crystal & symmetry & method & remark & formation energy per atom [eV/atom] \\
\hline
Sr2B2S5 & P1 & LDA & doubtful: it includes the strain energy of another functional's geometry & -1.25 \\
GaNi2Ca & R-3m & PET-OMat-S (machine-learned potential) & - & -0.38 \\